DFT results

| formula | functional | remark | result |
|---|---|---|---|
| crystalline NbTa on amorphous Al2O3 with 7 O/nm² between them | r²SCAN | a learned potential made the glass | work function of the parted electrode 4.579 eV; unrelaxed work of separation 1.445 J/m² |
| crystalline ScTa on amorphous Al2O3 with 2 O/nm² between them | r²SCAN | a learned potential made the glass | work function of the parted electrode 3.182 eV; unrelaxed work of separation 3.761 J/m² |
| largely disordered Zn electrode on Al2O3, interfacial oxygen 7 nm⁻² | r²SCAN | a learned potential made the glass | work function of the parted electrode 4.776 eV |
| crystalline Nb3ScC4 electrode on HfO2, interfacial oxygen 2 nm⁻² | r²SCAN | a learned potential made the glass | work function of the parted electrode 4.686 eV; unrelaxed work of separation 3.581 J/m² |
| crystalline Au3Ta electrode on ZrO2, interfacial oxygen 2 nm⁻² | r²SCAN | a learned potential made the glass | work function of the parted electrode 5.076 eV; unrelaxed work of separation 3.082 J/m² |
| crystalline Ta3ZrN4 electrode on Al2O3, interfacial oxygen 7 nm⁻² | r²SCAN | a learned potential made the glass | work function of the parted electrode 5.535 eV |
| Ta3Y electrode on ZrO2 | r²SCAN | a learned potential made the glass | work function of the parted electrode 3.034 eV; unrelaxed work of separation 3.869 J/m² |
| crystalline Cr3Ni electrode on Al2O3, interfacial oxygen 7 nm⁻² | r²SCAN | a learned potential made the glass | work function of the parted electrode 5.016 eV; unrelaxed work of separation 2.255 J/m² |
| crystalline MoNbN2 on amorphous HfSiO4 | r²SCAN | a learned potential made the glass | work function of the parted electrode 3.168 eV; unrelaxed work of separation 1.560 J/m² |
| Zr3Hf electrode on Al2O3 | r²SCAN | a learned potential made the glass | work function of the parted electrode 3.396 eV; unrelaxed work of separation 3.562 J/m² |
| crystalline Hf3TiC4 electrode on HfO2, interfacial oxygen 2 nm⁻² | r²SCAN | a learned potential made the glass | work function of the parted electrode 4.647 eV; unrelaxed work of separation 3.767 J/m² |
| crystalline Al3Nb electrode on HfSiO4, interfacial oxygen 2 nm⁻² | r²SCAN | a learned potential made the glass | work function of the parted electrode 4.246 eV; unrelaxed work of separation 1.171 J/m² |